{"compound": "RbNaFeBr4", "space_group": "P2_1", "method": "r2SCAN+U+rVV10", "formation energy relative to the convex hull [meV/atom]": 50, "density ρ [g/cm^3]": 3.66}
{"compound": "TiNb(PO4)3", "space_group": "R3c", "method": "r2SCAN shifted to the HSE06 gap", "refractive index extrapolated to infinite wavelength": 1.81, "electronic part of the relative permittivity (εel)": 3.28, "refractive index at 589 nm": 1.86, "double refraction at long wavelengths": 0.019, "birefringence at a wavelength of 589 nm": 0.022, "νd": 23}
{"compound": "BaLaAu2Sb2", "space_group": "P63/mmc", "method": "r2SCAN+rVV10", "absorptive part of the interband relative permittivity at 3 eV": 12, "absorptive part of the interband relative permittivity at 5 eV": 9.0}
{"compound": "Lu2WO6", "space_group": "P2/c", "method": "r2SCAN shifted to the HSE06 gap", "refractive index extrapolated to infinite wavelength": 2.14, "electronic part of the relative permittivity (εel)": 4.59, "refractive index at 589 nm": 2.19, "double refraction at long wavelengths": 0.092, "birefringence at a wavelength of 589 nm": 0.106, "νd": 31}